Calculated properties

| crystal | symmetry | system | theory | remark | result |
|---|---|---|---|---|---|
| BaLa2Te5Zn | I4/mcm | - | GGA-PBEsol | - | bulk modulus B 42 GPa |
| Cu2HgPbSe2Te2 | Fmm2 | - | PET-OMAD-S (machine-learned potential) | without LO-TO splitting | highest phonon wavenumber at q = 0 (without LO–TO splitting) 194 cm-1 |
| NbRu2In | Fm-3m | - | HSE | doubtful | calculated minimum direct band gap 0.615 eV |
| BaNi2Cd | R-3m | on the lattice of BaRh2Cd | GGA-PBEsol | - | calculated bandgap 0.0 eV |
| Pb2Ge3C | Imm2 | - | GGA-PBEsol | - | V/N 24 Å^3/atom |
| ordered Mg0.25Cd0.5Zn0.25S | R3m | - | r²SCAN | - | V/N 23 Å^3/atom |
| Eu2Pd4AsP3 | Amm2 | - | HSEsol | - | V/N 17 Å^3/atom |
| TiTa3Nb4 | P4/mmm | - | WC | doubtful: it includes the strain energy of another functional's geometry | ΔHf 0.0 eV atom⁻¹ |